{"formula": "Mg2SiO4", "sg": "#164", "case": "Fe substitutional on Si (Fe_Si), 1 in 6", "xc": "PBEsol+U", "net spin magnetisation per cell [Bohr magnetons]": 4, "largest local spin magnetic moment μ_spin [Bohr magnetons]": 3.631}
{"formula": "Pb6SSeTe4", "sg": "#1", "case": "Sn substitutional on Pb (Sn_Pb) (next to 2 S and 4 Te), 1 in 18", "xc": "HSE", "remark": "doubtful: it includes the strain energy of another functional's geometry", "energy of substitution [eV]": 0.42}
{"formula": "InZr2Mg", "sg": "#139", "xc": "r²SCAN-L", "near-Fermi-level density of states (DOS, window half-width ≈ 0.2 eV) [states/eV per atom]": 0.909, "average v_F [10⁵ m/s]": 3.639}
{"formula": "CuPt7", "sg": "#225", "case": "Sc substitutional on Pt (Sc_Pt) (next to 12 Pt), 1 in 28", "xc": "r²SCAN", "near-Fermi-level density of states (DOS, window half-width ≈ 0.4 eV) [states/eV per atom]": 1.013}
{"formula": "UOF4", "sg": "#160", "case": "H substitutional on F (H_F) (site 3 of 3), 1 in 24", "xc": "GGA-PBEsol", "a [Å]": 13.17, "unit-cell parameter c [Å]": 5.760, "average distance from the impurity site to the 2 nearest atoms [Å]": 2.194, "volume change per atom [%]": -1.480}
{"formula": "Zn4CdMgTe6", "sg": "#25", "case": "neutral Te self-interstitial (Te_i), 24-atom cell, from the pure elements", "xc": "GGA-PBEsol", "E_f [eV]": 1.96}
{"formula": "half-Heusler IrTiAs", "xc": "vdW-DF3-opt1", "calculated energy band gap [eV]": 0.75}
{"formula": "Ir8Si3Ge", "sg": "#6", "xc": "HSEsol+SOC", "calculated energy band gap [eV]": 0.00}
{"formula": "KHTe", "sg": "#1", "case": "Se substitutional on Te (Se_Te) (3-fold site), 25% Se", "xc": "GGA-PBEsol", "remark": "doubtful: differences from other cells or methods may come from unequal k-meshes, smearings or other settings", "volume change per atom [%]": -5.574}
{"formula": "YSc2N3", "sg": "Cmcm", "case": "(100) surface, 11.4 Å film", "xc": "HSE", "calculated energy band gap [eV]": 1.91}
{"formula": "In3AgAu12", "sg": "#38", "xc": "vdW-DF3-opt2", "near-Fermi-level density of states (DOS, window half-width ≈ 0.4 eV) [states/eV per atom]": 0.305}
{"formula": "D019 SnTi3(10-10) surface", "case": "15.2 Å film", "xc": "BEEF-vdW", "near-Fermi-level density of states (DOS, window half-width ≈ 0.2 eV) [states/eV per atom]": 1.355}
{"formula": "PdCoZr4", "sg": "#124", "xc": "r²SCAN", "enthalpy of formation [eV per atom]": -0.35}
{"formula": "SnPb3Se2Te2", "sg": "#8", "xc": "GGA-PBEsol", "frequency of the lowest Γ-point optical mode (negative values denote imaginary frequencies) [cm⁻¹]": 31.04}
{"formula": "CuIr4RuW2", "sg": "#156", "xc": "HSE", "calculated energy band gap [eV]": 0.00}
{"formula": "CoRh(110) surface", "sg": "#141", "case": "9.0 Å film", "xc": "HSE", "remark": "doubtful: it includes the strain energy of another functional's geometry", "surface formation energy [J/m2]": 1.95}